Computed values

1. Ag3AuAl4 [I4mm]: r2SCAN (remark: doubtful: the cell and its end members may not have kept one structure) ΔE_mix vs. P4/nmm AuAl and P4/nmm AgAl 6.125 meV/atom
2. Na₂HgSiS₄ [I4̄2m]: vdW-DF3-opt2 lowest q = 0 optical phonon frequency ν_opt (minus sign if imaginary) 40.83 cm-1